Simulation summary

We ran r²SCAN-D4/SMD//B3LYP-D4 on the cleavage of the Si–O bond in Si(OH)3-OH by aqueous H3PO4 (plus 2 explicit H2O, etchant conc. 1 M, proceeding associatively) (remark: this method missed its lab check; the change with temperature is unreliable) and found that its log10 of the Eyring rate constant per bond (s⁻¹) at 80 °C and 1 M etchant is 4.6 and its log10 of the Eyring rate constant per bond (s⁻¹) at 160 °C and 1 M etchant is 4.2.
We ran rev-vdW-DF2 on the band of the antisymmetric deformation of CH3 bonded to C (4 modes per cell) at the reacting site before the step ZnEt* → Zn* + Et* (earlier: ZnEt2 dissociates at its bond to Et) on bare Ru(0001) surface (cell area 1.0 nm²) (remark: not checked against measurements) and found that its infrared intensity per cell for polarization perpendicular to the surface is 2.0 km/mol.
When hafnium substituting for lanthanum next to a vacancy on the lanthanum sublattice in hexagonal La2O3 (charge +1, spin 1/2, about C1 symmetry, nucleus: La with 7 O at 2.28 to 2.80 Å, 4.0 Å from the atom with the most spin) is calculated with r²SCAN on HSE06 geometries (remark: a lower, rearranged state exists; the isotropic part lacks core polarization), the isotropic HFCC for lanthanum-139 is -4.70 MHz and the anisotropic ¹³⁹La hyperfine coupling constant b (A∥ = a + 2b) is 0.91 MHz.
When an O atom (bonded to 2 Ga and 1 Zn; 2.88 Å from the defect) at an O vacancy holding one H (charge +1; as H on metal; the missing O was bonded to 2 Ga and 1 Zn; nearest metals Ga at 1.7 Å, Zn at 2.0 Å, Ga at 2.5 Å, Zn at 2.9 Å and Ga at 3.1 Å) in amorphous Ga-Zn oxide (Ga:Zn = 2:1) is calculated with r2SCAN meta-GGA (remark: not checked against measurements; a learned potential made the glass; includes a lasting rearrangement of the glass; without the cell's charged background, about 0.2 eV higher per unit of positive charge; with the core hole its sign may differ), the ΔEB(O 1s, initial state) with respect to the pristine-film O average is -0.03 eV and the O 1s binding energy shift without final-state effects, relative to the same atom in the absence of the defect is -0.06 eV.
We ran HSE06 hybrid DFT on palladium substituting for zinc in wurtzite ZnO (charge -1, spin 1/2, about Cs symmetry, nucleus: O with 4 Zn at 1.98 to 1.99 Å, 3.09 Å from the atom with the most spin) and found that its integrated p spin density inside the atomic PAW sphere is 0.015 electrons.
We ran r²SCAN+rVV10 on molybdenum substituting for antimony in BiSbTe3 (P2/m) (ordered alloy) and found that its r_min(Mo–Te), charge state q = 0 is 2.85 Å and its magnitude of the Mo displacement from its lattice site for defect charge 0 is 0.19 Å.
When CH3CC_ads → CH2CC_ads + H_ads on aluminum-terminated Ni2Al3(10-11) is calculated with rev-vdW-DF2 (remark: not checked against measurements), the reaction energy for separately adsorbed reactants and products is -0.05 eV.
When the gas-phase dissociative electron attachment e⁻ + NbF4(NEtMe) → NbF4 + NEtMe⁻ is calculated with r²SCAN-D4//ωB97X-D3(BJ) (remark: not checked against measurements), the thermodynamic energy threshold E_thr at 0 K is 2.57 eV.
When an O vacancy near the interface of HfO2 on GaN(0001) (4.8 Å into the amorphous HfO2 from interface 1, the Ga face, (0001), of GaN against HfO2, total charge +1, reaction: H in the O vacancy → the vacancy + H on a nearby anion) is calculated with r2SCAN meta-GGA (remark: one path at one site in one model; not checked against measurements), the EFS − EIS is 2.17 eV.
We ran PBEsol on r²SCAN geometries on Ga_Ti in a-Ti35Al15N50 (site-averaged) (remark: not checked against measurements; a learned potential made the glass; some hops don't start from their lowest state; only 1 site gave a value; sites were chosen for an easy hop of the host's atom) and found that its vacancy binding energy, Eb, with a neighbouring Ti vacancy (positive if attractive) is 0.04 eV and its excess activation energy of vacancy-mediated hopping over Ti's own (hop barrier difference less vacancy binding) is -0.48 eV.
We ran HSE06 hybrid DFT on chlorine substituting for tellurium next to a vacancy on the cadmium sublattice in zincblende CdTe (lowest-energy configuration for each charge state) (remark: not checked against measurements) and found that its relaxation volume (charge state -1, electron reservoir at the VBM) is -28.2 Å3, its relaxation volume ΔV_rel of the -1 charge state, Fermi energy at the conduction band edge is -41.9 Å3, its strain derivative of the defect formation energy, dE_f/dε, for biaxial tension in the (001) plane, q = -1, EF at the VBM is 49 meV/%, its rate of change of the formation energy with uniaxial-stress tensile strain along [110], q = -1, Fermi energy at the valence band edge, lowest value over orientations is 16 meV/% and its max. dE_f/dε over orientations (uniaxial stress ∥ [110], tensile ε > 0, q = -1, EF = E_VBM) is 33 meV/%.
When SiFI3(ads) → SiFI2(ads) + I(ads) on C54-TiSi2(131) (Si/Ti termination, a < b < c) is calculated with RPBE//rev-vdW-DF2 (remark: an adsorbate has partly split; close to its periodic image, so may depend on the cell's size; it probably has a faster way to split; no saddle, as the path falls straight to the products), the peak energy of the proposed reaction pathway with respect to the adsorbed reactant is 0.09 eV.